Calculated properties

Task: estimate the PBEsol ΔSCF on r2SCAN+rVV10 geometries result for a surface Ta atom (bonded to 5 N, and to Cl of the adsorbate; 0.6 Å below the adsorbate-free surface's top heavy atom; one of 3 alike) beside reacted SiHCl3 (split into Cl2HSi (on Ta) and Cl (on Ta)) on TaN(100) (cubic, clean, distorted) (adsorbed at an areal density of 0.65/nm²) (remark: its lab check passed, but had no case like this; the thin slab distorts; the surface is metastable, as it has a lower form; the slab is probably too thin, so it may be 0.4 eV off; other products may be lower).
Answer: core-level Ta 4f7/2 binding-energy shift (relative to the substrate's own line) -0.05 eV